Simulation summary

triclinic ZnFe2V3O11 (P-1) was studied in r2SCAN+U, where its conduction-band effective mass equals 34.00 m_e.
Within r2SCAN shifted to the HSE06 gap, SrEuTcH6 (F-43m) is found to have a n(0) of 2.87, an optical dielectric constant of 8.26, a refractive index at a wavelength of 589 nm of 1.57, a lowest photon energy with direct absorption coefficient α_dir ≥ 1 μm⁻¹ of 1.26 eV, a computed blueshift of the absorption onset from the bandgap of 0.09 eV and a lowest photon energy with direct absorption coefficient α_dir ≥ 10 μm⁻¹ of 1.29 eV.